DFT results

Ni2MnGa (I4/mmm), (100) surface, 7.5 Å film; vdW-DF-C09 (remark: doubtful: it includes the strain energy of another functional's geometry); surface energy per unit area 2.52 J m-2
BaCd2Sb2 (P-3m1), (10-11) surface, 11.0 Å film; DFT-LDA (remark: doubtful: it includes the strain energy of another functional's geometry); surface energy per unit area 0.44 J m-2
trigonal Si2CGe(11-20) surface (P3m1), 5.2 Å film; PET-MAD-S 1.6 (machine-learned potential); surface energy per unit area 0.84 J m-2
rhombohedral La2SbBi(11-20) surface (R-3m), 6.9 Å film; DFT (PBE) (remark: doubtful: it includes the strain energy of another functional's geometry); surface energy per unit area 0.92 J m-2
monoclinic Sc5InN6(100) surface (C2/m), 4.8 Å film; DFT (PBE) (remark: doubtful: it includes the strain energy of another functional's geometry); surface energy per unit area 3.07 J m-2
beta-TaNO(001) surface, 7.7 Å film; SevenNet-0 (machine-learned potential); surface energy per unit area 1.43 J m-2
HfTiN (Cmmm), (010) surface, 11.2 Å film; PET-MAD-S 1.6 (machine-learned potential); surface energy per unit area 2.72 J m-2
cubic InBTeF4(110) surface (F-43m), 13.6 Å film; DFT (PBE) (remark: doubtful: the cells may differ in a second way, such as a distortion that only some of them made, so their differences needn't come from the stated change); surface energy per unit area -0.72 J m-2
trigonal ZrSiC2(11-20) surface (P3m1), 8.2 Å film; DFT (r2SCAN) (remark: doubtful: it includes the strain energy of another functional's geometry); surface energy per unit area 1.34 J m-2
trigonal SrAs2O6(11-20) surface (P-31m), 7.4 Å film; DFT (PBE) (remark: doubtful: it includes the strain energy of another functional's geometry); surface energy per unit area 0.83 J m-2
L12 FeNi3 (Pm-3m), (111) surface, 4.0 Å film; SevenNet-l3i5 (machine-learned potential); surface energy per unit area 1.71 J m-2
alpha-cristobalite SiO2 (P41212), (001) surface, 8.6 Å film; DFT (PBE) (remark: doubtful: it includes the strain energy of another functional's geometry); surface energy per unit area 2.06 J m-2; vs experiment: SiO2 (amorphous): mean surface energy = 0.259 J/m² (296 K, surface enthalpy, dried precipitated silica gel, heat of solution calorimetry)
orthorhombic ordered Hf0.5Ti0.5O2(100) surface (Pmn21), 7.8 Å film; SevenNet-l3i5 (machine-learned potential); surface energy per unit area 0.47 J m-2
cubic NiS (nickel monosulfide) (Fm-3m), (110)-oriented surface, 13.2 Å film; DFT (PBEsol); surface energy per unit area 0.92 J m-2
monoclinic Hf5ZrN6(100) surface (C2/m), 13.5 Å film; DFT (r2SCAN); surface energy per unit area 1.64 J m-2
half-Heusler ScAuSn (F-43m), (110) surface, 11.3 Å film; LAK (remark: doubtful: it includes the strain energy of another functional's geometry); surface energy per unit area 1.20 J m-2
monoclinic Mg2ZnO3(100) surface (P21/m), 15.3 Å film; rigid-ion Morse (force field); surface energy per unit area 2.75 J m-2
hexagonal CaIn2(11-20) surface (P63/mmc), 9.7 Å film; DFT-LDA (remark: doubtful: it includes the strain energy of another functional's geometry); surface energy per unit area 1.06 J m-2
LiMoC2 (R-3m), (11-20) surface, 4.6 Å film; PET-OMAD-S (machine-learned potential); surface energy per unit area 1.80 J m-2
monoclinic ordered Hf0.5Zr0.5Au2(100) surface (C2/m), 4.4 Å film; DFT (PBEsol); surface energy per unit area 1.58 J m-2
hexagonal Au2InGa2(0001) surface (P63/mmc), 19.3 Å film; SevenNet-l3i5 (machine-learned potential); surface energy per unit area 0.58 J m-2
orthorhombic Ga2AlP3(100) surface (Imm2), 3.9 Å film; DFT (PBEsol); surface energy per unit area 0.74 J m-2
CrSi2-type HfSn2(0001) surface, 12.6 Å film; DFT (PBE) (remark: doubtful: it includes the strain energy of another functional's geometry); surface energy per unit area 1.14 J m-2
tetragonal NaZnSb (sodium zinc antimonide) (P4/nmm), (100)-oriented surface, 4.4 Å film; DFT (r2SCAN); surface energy per unit area 0.40 J m-2
L10 AuAg(101) surface (P4/mmm), 12.0 Å film; DFT (PBE); surface energy per unit area 0.74 J m-2
orthorhombic ordered NiGe0.5Si0.5(010) surface (Pmn21), 5.3 Å film; PET-OMat-S (machine-learned potential); surface energy per unit area 1.50 J m-2
trigonal RuCo3Ni2(11-20) surface (P3m1), 5.1 Å film; PET-OMat-S (machine-learned potential); surface energy per unit area 2.50 J m-2
monoclinic In4AlP4Sb(010) surface (Cm), 8.4 Å film; DFT (PBE); surface energy per unit area 0.52 J m-2
tetragonal ZrO2 (zirconium dioxide) (P42/nmc), (100)-oriented surface, 9.0 Å film; DFT (r2SCAN); surface energy per unit area 1.62 J m-2; vs experiment: ZrO2 (tetragonal, P42/nmc): mean surface energy = 0.9 J/m² (nanostructure, surface enthalpy, nanocrystalline samples, area from XRD crystallite size, oxide melt solution calorimetry)
trigonal InAlAsSb(11-20) surface (P3m1), 13.0 Å film; DFT (PBE); surface energy per unit area 0.43 J m-2
schiavinatoite (BNbO4), (110)-oriented surface, 4.4 Å film; DFT (PBEsol); surface energy per unit area 1.48 J m-2
GaAlNAs (R3m), (11-20) surface, 7.2 Å film; DFT (PBEsol) (remark: doubtful: it includes the strain energy of another functional's geometry); surface energy per unit area 0.40 J m-2